Formula & Space group & Functional & Result \\
\hline
Tm₅Ir₂ & C2/c & r2SCAN & bulk resistivity times mean free path along the axis where the product is largest 40.9 ×10⁻¹⁶ Ω m² \\
CdSiN₂ & Pna2₁ & r2SCAN & conduction-band effective mass 0.34 m₀ \\
AgPdSbO₄ & Imma & r2SCAN & elastic tensor component C11 141 GPa; elastic tensor component C12 55.1 GPa; elastic tensor component C13 108 GPa; elastic tensor component C22 271 GPa; elastic tensor component C23 98.1 GPa; elastic tensor component C33 197 GPa \\
Cs₂LiPa₂Se₆ & C2/m & r2SCAN+rVV10 & ΔEf -1.60 eV/atom \\
BaCuPaS4 & P21/m & r2SCAN & Ba-site Vzz -9.45 ×10²¹ V/m²; Ba-site field-gradient asymmetry parameter 0.14; magnitude of the Ba quadrupole coupling constant 53.9 MHz; max. NQR freq. (Ba) 27.1 MHz; Cu-site Vzz 1.12 ×10²¹ V/m²; Cu-site field-gradient asymmetry parameter 0.09 \\
Ti₂Fe₂IrPtAl₂ & P4̄m2 & r2SCAN & Ti–Fe nearest-neighbor distance 2.59 Å; Ti–Ir nearest-neighbor distance 2.59 Å; Fe–Al nearest-neighbor distance 2.60 Å; Pt–Al nearest-neighbor distance 2.61 Å \\
Rb₂LaPaSe₄ & P2/m & r2SCAN+rVV10 & V/N 32.4 Å³/atom \\
Sr3Au2Bi2 & C2/m & r2SCAN+rVV10 & Bi-site Vzz 71.1 ×10²¹ V/m²; Bi-site field-gradient asymmetry parameter 0.64; magnitude of the Bi quadrupole coupling constant 726 MHz; max. NQR freq. (Bi) 117 MHz \\
Pd₅AgBi₂ & I4/mmm & r2SCAN & ΔEf -0.15 eV/atom \\
C₁₁H₁₂O₇S & P2₁/m & r2SCAN+rVV10 & V/N 9.5 Å³/atom \\
ScMo2 & P63/mmc & r2SCAN & imaginary part of the interband dielectric function at 3 eV 19; imaginary part of the interband dielectric function at 5 eV 13 \\
ThPaSbN₂ & I4mm & r2SCAN & avg. Bader charge (Th) 2.27 e; avg. Bader charge (Pa) 2.34 e; avg. Bader charge (Sb) -1.37 e; avg. Bader charge (N) -1.62 e \\